First-principles data

HfTi2C3 (space group P3m1); DD-RSH-CAM; theoretical band gap 0.96 eV
PtMn2Ge (space group #123), -3.6% uniaxial strain along [100]; HSE12; theoretical band gap 0.00 eV